Calculated properties

- aqueous oxidation of the Si-H bond of Si(OSiH3)(SiH3)2-H (a cluster model of silicon's native oxide) by H2O2, 3 further explicit waters, etchant at 1 mol/L, multistep oxidation: B3LYP-D4/C-PCM (remark: this method missed its lab check) Gibbs free energy at 25 °C of the upper point relative to the lower point (points taken from the ωB97M-V barrier) 120.5 kJ mol⁻¹
- reaction iPr-dad* → 2 CH3CH(CH3)NCH* on Al/Ni-terminated NiAl(110), iPr-dad: 1,4-diisopropyl-1,4-diazabutadiene: r2SCAN+rVV10//rev-vdW-DF2 (remark: the same calculation in rev-vdW-DF2 missed its lab check) activation energy from the adsorbed reactant 0.71 eV, saddle-point energy with respect to the gaseous reactant -1.72 eV
- fcc Cu(111) with one adsorbed O atom per cell, 89 Å² surface cell: r2SCAN + Boltzmann transport (remark: this method missed its lab check) 1 − p, with p the Fuchs specularity parameter (0 for specular reflection) 0.445, (ρ − ρ$_{bulk}$)·d per surface of a thick film 5.19 μΩ cm nm, diffuse scattering cross section per defect 21.8 Å², increase in ρt over the clean surface, normalized to 1 defect per nm² 2.54 μΩ cm nm
- m-ZrO$_2$ (011) slab in vacuum (P21/c, 8 cation layers), with 1 H2O taken up on each face per 38 Å² cell: r2SCAN+rVV10 (remark: this method missed its lab check) E$_{surf}$ (mean of both faces, relative to the crystal and free H2O at 0 K) 0.87 J/m2, binding energy per adsorbed H$_2$O relative to the pristine film (negative for favorable binding) -2.215 eV
- ferroelectric TaLiO$_3$, W on the Li site (W$_{Li}$): DD-RSH-CAM (remark: an unsure finite-size correction) PL FWHM (300 K, hole capture, initial charge +4) 0.79 eV
- wurtzite AlN [P6$_3$mc], B interstitial defect (B$_{i}$), charge +1, no free-carrier scattering, 1e20 defects/cm³, averaged over directions: r2SCAN + T-matrix and Boltzmann transport (remark: this method missed its lab check on dopants that give free carriers; the defect's scattering is probably a little low) reduction in lattice thermal conductivity at 300 K 53 %, additional thermal resistivity at 300 K 3.3 m K/kW
- gas-phase silylation Ru(dmpd)2 + SiH4 → Ru(SiH3)(dmpd) + Hdmpd, Hdmpd: 2,4-dimethyl-1,3-pentadiene, dmpd: 2,4-dimethylpentadienyl: PW6B95-D3(BJ)//ωB97X-D3(BJ) (remark: not checked against measurements; the saddle lies below the separated products; part of the path wasn't followed, so the barrier may be higher) activation enthalpy ΔH‡ at 298 K for the singlet pathway from isolated reactants 64.5 kJ mol⁻¹
- a free-standing (11-20) film of 6 cation layers cut from α (corundum, R-3c) Al2O3, indexed on a 4.8 × 4.8 × 13.0 Å cell, with 4 HF taken up on each face per 36 Å² cell: r2SCAN+rVV10 (remark: not checked against measurements; some molecules are loosely bound and turn easily; sensitive to the arrangement of H; the k-mesh can miss a band edge) depth of the bulk conduction band minimum below the mean vacuum level of the two faces 0.85 eV
- adsorbate-free (111) surface of CoSi$_2$ with Si/Co/Si as its top three atomic layers, C atom (bonded to 3 C and N) of intact adsorbed tBuNH2, coverage 0.91 per nm²: r2SCAN ΔSCF on r2SCAN+rVV10 geometries (remark: not checked against measurements) core-level C 1s binding-energy shift (relative to C bonded to N and 3 C in gaseous tBuNH2, after adding the adsorbate-free surface's work function) 0.40 eV, initial-state part of the C 1s shift (relative to C bonded to N and 3 C in gaseous tBuNH2, after adding the adsorbate-free surface's work function) 2.32 eV, final-state (screening) part of the C 1s shift (relative to C bonded to N and 3 C in gaseous tBuNH2, after adding the adsorbate-free surface's work function) -1.92 eV
- polar orthorhombic HfO$_2$ (space group Pca2₁), clamped to the polar phase's (011) plane at -1% biaxial strain, in its own lowest orientation: r2SCAN+rVV10 mean net Bader charge of Hf 2.73 e, mean net Bader charge of O -1.36 e
- zinc-blende GaP [F-43m], La on Ga's site, neutral, 1e20 defects/cm³: HSE06 (partly with r2SCAN force constants) + T-matrix and Boltzmann transport (remark: the same calculation in r2SCAN missed its lab check; from a small supercell, whose images affect the defect strongly) average phonon-defect scattering rate at 0.5 THz due to the mass difference only 0.0091 ns⁻¹, average phonon-defect scattering rate at 1 THz due to the mass difference only 0.19 ns⁻¹, average phonon-defect scattering rate at 1.5 THz due to the mass difference only 1.6 ns⁻¹, average phonon-defect scattering rate at 2 THz due to the mass difference only 14 ns⁻¹, average phonon-defect scattering rate at 3 THz due to the mass difference only 41 ns⁻¹
- low-density amorphous InGaZnO$_4$ (4.75 g/cm³), O atom (bonded to 1 In and 2 Zn; 3.97 Å from the defect) at interstitial H (charge -1; as a hydroxyl; nearest metals Zn at 2.6 Å, In at 2.8 Å, In at 2.8 Å, Zn at 2.9 Å and Zn at 3.1 Å): r²SCAN (remark: such values missed their lab check; a learned potential made the glass; it may ionize in a larger cell; metals trap two of the electrons, and in HSE06 such forms are almost never as stable as charge +1) nuclear quadrupole coupling constant C_Q of ¹⁷O 6.41 MHz, EFG asymmetry parameter η 0.31
- layer of Si adatoms on the (211) surface of Ir, 1.09 nm² cell: optB88-vdW//rev-vdW-DF2 integral formation energy per adsorbate at 0.9 nm⁻², SiH$_4$(g)/H$_2$(g) references -2.25 eV, integral formation energy per adsorbate at 3.7 nm⁻², SiH$_4$(g)/H$_2$(g) references -2.06 eV, integral formation energy per adsorbate at 5.5 nm⁻², SiH$_4$(g)/H$_2$(g) references -1.80 eV, integral formation energy per adsorbate at 7.3 nm⁻², SiH$_4$(g)/H$_2$(g) references -1.64 eV, integral formation energy per adsorbate at 9.1 nm⁻², SiH$_4$(g)/H$_2$(g) references -1.47 eV, integral formation energy per adsorbate at 11.0 nm⁻², SiH$_4$(g)/H$_2$(g) references -1.32 eV
- gas-phase reaction Y(SiMe3)3 → Y(SiMe3)2 + SiMe3: CCSD(T)//PBE0-D3(BJ) (remark: not checked against measurements) enthalpy of bond dissociation at 298 K 232.6 kJ mol⁻¹
- hexagonal GeO$_2$, Ta interstitial defect (Ta$_{i}$): r2SCAN with HSE06 band edges (remark: a lower state may be missing; a further charge may be stable; the guest may have taken a host atom's site) lowest stable net charge 1 e
- C [Fd$\bar{3}$m], substitutional F atom (F$_{C}$), charge 0, spin 3/2, about C3v symmetry, nucleus: C with 4 C at 1.48 to 1.56 Å, 1.48 Å from the atom with the most spin, mean of 6 alike: PBEsol on HSE06 geometries (remark: a state with opposed spins is lower; not HSE06's ground state) ¹³C Fermi contact term a -7.15 MHz, dipolar ¹³C hyperfine coupling constant T (A∥ = a$_{iso}$ + 2T) 0.58 MHz, Voronoi spin population of the atom 0.003 electrons
- fluorine-terminated (0001) surface of α-quartz SiO$_2$ (9.7 F atoms per nm²), etch step (*O)2SiF2 + CH3F(g) → (*O)SiF3 + *OCH3 (CH3F breaking the Si-O back bond), 1.44 nm² cell: r2SCAN+rVV10 (remark: this method missed its lab check on barriers) intrinsic activation barrier (referenced to the adsorbed reactants) 2.68 eV, relative TS energy (separated reactants = 0) 2.44 eV, E$_a$ (reverse) 2.08 eV, effective barrier (largest energy rise from an earlier to a later state along the pathway) 2.68 eV
- SrPt2Cd4 [P42/mnm], r2SCAN structure: r2SCAN + Boltzmann transport with a constant relaxation time (remark: this method missed its lab check on Hall coefficients for a constant mean free path; a component's sign depends on the scattering that is assumed) ordinary Hall effect (OHE) coefficient in a weak a-axis magnetic field at 295 K (negative for electrons) 1.00 ×10⁻¹⁰ m³/C, initial slope dρ_H/dB of the ordinary Hall resistivity at 295 K for B ∥ c (negative if electron-like) 1.98 ×10⁻¹⁰ m³/C, ordinary R$_H$ at 295 K (low-field limit, directional average, negative if electron-like) 1.33 ×10⁻¹⁰ m³/C
- SiH$_4$/NiSi(111) with mixed Ni/Si termination: rev-vdW-DF2 (remark: this method missed its lab check) adsorption energy E$_{ads}$ (negative = bound) -0.27 eV
- atomic Br adsorbed on Mo/Si-terminated tetragonal MoSi2(110): r2SCAN+rVV10//rev-vdW-DF2 (remark: the same calculation in rev-vdW-DF2 missed its lab check) adsorption energy E$_{ads}$ (negative = bound) -3.35 eV, formation energy with HBr(g) and H$_2$(g) as reference states -1.66 eV
- gas-phase ligand-exchange reaction ZrF$_4$ + SiH$_3$N(CH$_3$)$_2$ → Zr(N(CH$_3$)$_2$)F$_3$ + SiH$_3$F: ωB97X-D3(BJ) r(Zr–N) for the bond formed in the first product 2.00 Å, Mayer bond order between the newly bonded Zr and N atoms in the first product 0.99, Hirshfeld partial charge on the Zr atom of the first product 0.91 e, Si-F distance (new bond, second product) 1.61 Å, Mayer bond order of the second product's new silicon–fluorine bond 1.06, Hirshfeld charge on Si in the second product 0.43 e
- the aqueous cleavage of the Sn-O bond of Sn(OH)3-OSn(OH)3 (a cluster model of SnO2) by H2PO4⁻, 3 further explicit waters, etchant at 1 mol/L, a path on which the metal first binds the new group: LC-ωPBE-D3(BJ)/SMD//B3LYP-D4 (remark: this method missed its lab check; includes the metal's uptake of water; the metal may hold too few waters; forms with a further bridge, which can be much lower, were left out) G(reactant complex) − G(separated reactants) at 25 °C -53.7 kJ mol⁻¹, relative Gibbs energy of TS1 (Sn-O formation, 25 °C, separated reactants taken as zero) -47.5 kJ mol⁻¹, ΔG(INT) relative to isolated reactants (bond unbroken, new metal-bound group other than H₂O, T = 25 °C) -103.8 kJ mol⁻¹, ΔG$_{TS2}$ relative to the free reactants (Sn-O breaking, T = 25 °C) -60.3 kJ mol⁻¹, product-complex free energy at 25 °C, referenced to the free reactants -71.5 kJ mol⁻¹
- YAl$_3$ [P6$_3$/mmc], 0.2 at.% excess Y: r2SCAN + dilute-defect thermodynamics (remark: this method missed its lab check on diffusion in compounds; a lower path may exist) effective activation energy of Y vacancy diffusion along the c axis at 300 °C (formation + migration) 7.70 eV, effective activation energy for divacancy-mediated diffusion along the c axis at 300 °C (formation + migration) 6.50 eV, E$_a$,eff for Y_i-mediated diffusion along [001] at 300 °C (formation + migration) 4.83 eV
- gaseous RhF2: r2SCAN-D4//PBE0-D3(BJ) energy of the broken-symmetry doublet relative to the quartet 21.8 kJ mol⁻¹
- antipolar Pbca phase of ZrO$_2$ with Ca substituted on 3.12% of the cation sites and 1.56% of the O sites vacant for charge compensation, clamped to the polar phase's (111) plane at -1% biaxial strain, in its own lowest orientation, one quasi-random Zr31CaO63 cell: HSE06 on r2SCAN+rVV10 geometries (remark: not checked against measurements) highest occupied energy level vs. that of the ferroelectric Pca2_1 film, aligned on the anions -0.12 eV, conduction-band offset relative to the polar Pca21 film (anion-aligned) 0.06 eV
- the gas-phase reaction Cu(acac)(C2Me2) → Cu(acac) + butyne, C2Me2: 2-butyne, acac: acetylacetonato, butyne: 2-butyne: r2SCAN-D4//PBE0-D3(BJ) (remark: this method missed its lab check) enthalpy of bond dissociation at 298 K 195.3 kJ mol⁻¹
- interstitial S at the asymmetric 70° grain boundary (10 -6 -4 1)/(8 -6 -2 -9) in hcp Ru, site ranked 3 of 76 from the most stable by a learned potential, 0.99 solute atoms per nm²: GGA-PBEsol (remark: not checked against measurements) segregation energy relative to the most stable bulk Ru site (negative = bound) -2.79 eV
- ThSi2-type YSi$_2$ [I4$_1$/amd], r2SCAN structure: GGA-PBEsol a-axis ρ₀λ figure of merit in the constant-mean-free-path approximation 13.3 ×10⁻¹⁶ Ω m², ρ₀λ product along c (constant mean free path approximation) 10.5 ×10⁻¹⁶ Ω m², resistivity × mean free path (constant MFP, based on direction-averaged conductivity) 12.2 ×10⁻¹⁶ Ω m²
- the reaction 2 NH2* → NH3* + NH* on Hf/N-terminated HfN(100): rev-vdW-DF2 (remark: this method missed its lab check; the program warned about an electronic state; the top lies below the separated reactants or products) E$_a$ relative to separately adsorbed reactants 0.75 eV
- clean (100)-oriented TiN surface, reaction WCl5 → WCl4* + Cl* at a full inhibitor layer of aniline (bound by aniline → C6H6N* + ½ H2; 4.5 per nm²), less one molecule per cell,, 1.78 nm² cell, gas at 10 Pa: transition-state theory on r2SCAN+rVV10 (remark: not checked against measurements; from a constrained structure, not a true saddle; with estimated vibrations) common logarithm of the rate coefficient for the reverse process (per second) at 400 °C 4.0, base-10 logarithm of the reactive sticking coefficient, 400 °C 0.0
- 4H-SiC [P63mc], Pd on C's site, 4H polytype, hexagonal (h) C site, charge +2, no free-carrier scattering, 1e20 defects/cm³: r2SCAN + T-matrix and Boltzmann transport (remark: this method missed its lab check on dopants that give free carriers; the defect's scattering is probably a little low) phonon thermal conductivity normal to the c-axis at 300 K 160 W/m·K, lattice contribution to the thermal conductivity in the c direction at 300 K 147 W/m·K
- amorphous Ga$_2$O$_3$ (a-Ga$_2$O$_3$), O atom (neighbours Ga at 1.88 Å (which has 4 O), Ga at 1.88 Å (4 O), Ga at 1.97 Å (4 O); 2.52 Å from the defect) at an O vacancy holding one H (charge +1; as H on metal; the missing O was bonded to 3 Ga; nearest metals Ga at 1.7 Å, Ga at 1.9 Å, Ga at 2.5 Å, Ga at 3.1 Å and Ga at 3.5 Å): r²SCAN (remark: such values missed their lab check; a learned potential made the glass) nuclear quadrupole coupling constant C_Q of ¹⁷O 6.88 MHz, EFG asymmetry parameter η 0.26